Formula	System	Functional	Remark	¹⁷O quadrupolar coupling constant C_Q [MHz]	Electric-field-gradient (EFG) asymmetry η
amorphous InGaZnO4 of low density (5.53 g/cm³)	O atom (neighbours Ga at 1.85 Å (which has 4 O), In at 2.07 Å (4 O), In at 2.16 Å (5 O); 2.84 Å from the defect) at an O vacancy (charge +2; the missing O was bonded to 1 In, 1 Ga and 1 Zn; nearest metals Ga at 1.8 Å, Zn at 1.8 Å, In at 2.2 Å, Zn at 2.8 Å and Zn at 3.3 Å)	HSE06 on r²SCAN geometries	such values missed their lab check; a learned potential made the glass; the sign means little, as η is near 1	-6.27	0.98